Compound  Symmetry  Case  Theory  Remark  Result
C8H12O4  P-1  -  HSE06+D3(BJ)  -  computed lowest direct bandgap 5.140 eV
F  Fmmm  pressurized to 2 GPa  PBE0  -  computed lowest direct bandgap 6.413 eV
C12H32N2O9  C2  -  HSE06+D3(BJ)  -  computed lowest direct bandgap 6.955 eV
RbUO3Cl  P21/m  +3% uniaxial strain along [100], other dimensions held  SOGGA11-X  -  computed lowest direct bandgap 6.241 eV
AlAuO2  Pna2_1  at the lattice parameters of AgAlO2  M08-SO  -  computed lowest direct bandgap 5.268 eV
C3H20N4S10  Fmm2  at 1 GPa  r2SCAN+rVV10  -  computed lowest direct bandgap 1.773 eV
AsBa4Mg4O2P3  Amm2  -4.5% (010) biaxial strain, out-of-plane dimension fixed  r2SCAN  -  computed lowest direct bandgap 0.269 eV
CdF8H4Mg  F222  -  HSE06  -  computed lowest direct bandgap 7.858 eV; mh* (harmonic average over directions) 1.883 m₀
monoclinic InO4Ta  -  biaxially strained by -1% in the (001) plane  HSE06  -  computed lowest direct bandgap 5.521 eV; energy relative to the unstrained structure 2.626 meV/atom; direction-averaged in-plane stress σip (positive for tension) -3.200 GPa
AgC2Rb  P4_2/mmc  -  DD-PBE0  -  computed lowest direct bandgap 4.609 eV
Cu2KRb3Sb2  Pm  -3.6% axial strain along [100] at fixed cross-section  DD-RSH-CAM  -  computed lowest direct bandgap 2.151 eV
GaO4V  Pnc2  -  DD-r2SCANH  -  computed lowest direct bandgap 3.498 eV
Cl2Mg  -  two-dimensional crystal, biaxial in-plane strain ε = -0.5%  GLLB-SC  -  computed lowest direct bandgap 10.52 eV
W3Se2Te4  P-6m2  -  LDA+SOC  doubtful: the gap is so narrow that the bands may be crossed or inverted  computed lowest direct bandgap 0.140 eV
BiO6Pb2Sc  Fm-3m  -  WC  -  computed lowest direct bandgap 2.132 eV
Au2BeF4  I-42m  -  HSE06  -  computed lowest direct bandgap 0.868 eV